Calculated properties

* monoclinic La$_2$MnNbO$_6$ (#14): r2SCAN+U density 6.49 g cm⁻³, decomposition energy ΔE$_d$ (compound minus competing phases) 61 meV per atom
* orthorhombic La$_2$CuO$_4$: r²SCAN density 7.06 g cm⁻³, decomposition energy ΔE$_d$ (compound minus competing phases) 25 meV per atom, cohesive energy per atom 6.15 eV/atom; vs measured: density 7.03 g/cm³ (single crystal, annealed in N2)
* tetragonal RbMnSb (#129): r2SCAN+rVV10 modulus of rigidity (G) 14 GPa, modulus of elasticity 36 GPa
* hexagonal Eu$_4$Be$_3$Si$_5$ (#187): r²SCAN modulus of rigidity (G) 63.5 GPa, modulus of elasticity 145 GPa
* rhombohedral BaAlBO$_4$ (#146): GGA-PBEsol formation enthalpy -2.91 eV/atom
* tetragonal Tl$_2$BaCl$_4$ (#122): r2SCAN+rVV10 magnetic moment 0.00 μB per atom
* tetragonal Mn$_2$TlAsTe (#107): r²SCAN average altermagnetic (AM) splitting of opposite-spin bands 0.211 eV, stabilization energy of the best altermagnetic state over the best non-altermagnetic state 3.7 meV per magnetic atom
* cubic BaCl$_2$: HSE calculated band-gap energy 6.92 eV
* tetragonal BePt(CN)$_2$ (#131): r²SCAN magnetic moment 0.00 μB per atom
* CaHg3 (P63/mmc): r²SCAN formation enthalpy -0.43 eV/atom; vs measured: formation enthalpy -180 kJ/mol (298 K, Knudsen effusion mass spectrometry)
* trigonal KNaSiO$_3$ (#157): r²SCAN magnetic moment 0.00 μB per atom
* cubic LiLaRuH$_6$ (#216): GGA-PBE formation enthalpy -0.51 eV/atom
* trigonal Lu$_2$HgS$_2$F$_4$ (#164): G0W0@r2SCAN (with r2SCAN's spin-orbit coupling added) calculated G0W0+SOC direct band gap 3.37 eV, smallest vertical gap minus band gap by single-shot GW including spin-orbit effects 0.45 eV
* tetragonal CsI$_4$ (#139): r2SCAN+rVV10 cell volume per atom 51.4 Å³/atom
* tetragonal Co$_2$RhPt$_2$ (#107): r²SCAN density 15.04 g cm⁻³, cohesive energy per atom 5.35 eV/atom, density of states at the Fermi level 0.658 per eV per atom
* AuCu3-type UGe$_3$: GGA-PBE formation enthalpy -0.33 eV/atom; vs measured: formation enthalpy -25.5 kcal/mol (298 K)